DFT results

At the DFT-r2SCAN level, La₂Cu₂Sn (P4/mbm) shows a shear modulus of 24 GPa and a Young's modulus of 63 GPa.

According to r2SCAN+rVV10, Zr₅Sb₃Se (P6₃/mcm) has a shear modulus of 53 GPa and a Young's modulus of 139 GPa.